Task: estimate the DFT-PBEsol result for a 5-atom W cluster on the bare (001) surface of tetragonal, β-Mo2N-type W2N (most stable horizontal arrangement) (remark: the surface is metastable, as it has a lower form).
Answer: shortest W-W distance in the cluster 2.66 Å, nearest-neighbour distance to surface N 2.00 Å, overall charge state of the cluster from Bader charge analysis 0.00 e, Hirshfeld-partitioned net spin moment on the supported cluster 0.0 μ_B and adhesion energy of the cluster to the support, without cluster relaxation energy (positive = attractive) 25.63 eV

Task: estimate the r2SCAN+rVV10 result for W5 on S-deficient monolayer MoS2 (freestanding, one S vacancy per 16 top S sites) (lowest-energy 3D or upright configuration).
Answer: shortest W-W distance in the cluster 2.29 Å, nearest-neighbour distance to surface S 2.32 Å, overall charge state of the cluster from Bader charge analysis 1.48 e, Hirshfeld-partitioned net spin moment on the supported cluster 0.0 μ_B and adhesion energy of the cluster to the support, without cluster relaxation energy (positive = attractive) 8.70 eV

Q: What does r2SCAN+rVV10 give for tungsten cluster containing 3 atoms, supported on molybdenum(110) (most stable horizontal arrangement)?
A: The shortest W-W distance in the cluster is 2.60 Å, the nearest-neighbour distance to surface Mo is 2.42 Å, the overall charge state of the cluster from Bader charge analysis is -0.52 e, the Hirshfeld-partitioned net spin moment on the supported cluster is 0.0 μ_B and the adhesion energy of the cluster to the support, without cluster relaxation energy (positive = attractive) is 15.43 eV.

Q: What does r2SCAN+rVV10 give for W_3 adsorbed on Cl-covered α-cristobalite SiO2(101) (4.9 Cl/nm²) (lowest-energy 3D or upright configuration)?
A: The shortest W-W distance in the cluster is 2.22 Å, the nearest-neighbour distance to surface Cl is 2.64 Å, the overall charge state of the cluster from Bader charge analysis is 0.14 e, the Hirshfeld-partitioned net spin moment on the supported cluster is 0.1 μ_B and the adhesion energy of the cluster to the support, without cluster relaxation energy (positive = attractive) is 0.94 eV.

Task: estimate the DFT-PBEsol result for W_6 cluster on the bare (0001) surface of θ-TaN with Ta as the outermost layer (lowest-energy 3D or upright configuration).
Answer: shortest W-W distance in the cluster 2.47 Å, nearest-neighbour distance to surface Ta 2.54 Å, overall charge state of the cluster from Bader charge analysis -1.74 e, Hirshfeld-partitioned net spin moment on the supported cluster 0.0 μ_B and adhesion energy of the cluster to the support, without cluster relaxation energy (positive = attractive) 21.84 eV

Task: estimate the r2SCAN+rVV10 result for W_3/Si0.5Ge0.5(100)-(2×1) with each surface dimer atom capped by one H (lowest-energy configuration found, surface reaction allowed) (remark: an atom lies within the surface; it reacts with the surface, and a lower structure may well be missing).
Answer: shortest W-W distance in the cluster 2.46 Å, nearest-neighbour distance to surface H 1.72 Å, overall charge state of the cluster from Bader charge analysis 2.12 e, Hirshfeld-partitioned net spin moment on the supported cluster 0.0 μ_B and adhesion energy of the cluster to the support, without cluster relaxation energy (positive = attractive) 10.88 eV

Q: What does r2SCAN+rVV10 give for a 6-atom W cluster on monolayer 1T-PtSe2 (lowest flat-lying form) (remark: the flat form isn't level)?
A: The shortest W-W distance in the cluster is 2.27 Å, the nearest-neighbour distance to surface Se is 2.37 Å, the overall charge state of the cluster from Bader charge analysis is 1.82 e, the Hirshfeld-partitioned net spin moment on the supported cluster is 0.4 μ_B and the adhesion energy of the cluster to the support, without cluster relaxation energy (positive = attractive) is 7.62 eV.

Task: estimate the r2SCAN+rVV10 result for a 2-atom W cluster on W(110), with half a layer of O in threefold hollows (2×1) (lowest-energy configuration found, surface reaction allowed) (remark: it reacts with the surface, and a lower structure may well be missing).
Answer: shortest W-W distance in the cluster 2.83 Å, nearest-neighbour distance to surface O 1.83 Å, overall charge state of the cluster from Bader charge analysis 2.09 e, Hirshfeld-partitioned net spin moment on the supported cluster 0.0 μ_B and adhesion energy of the cluster to the support, without cluster relaxation energy (positive = attractive) 11.29 eV